KSnFI2 in P21/m by r2SCAN+rVV10 => directionally averaged hole effective mass (harmonic mean) 1.052 m_0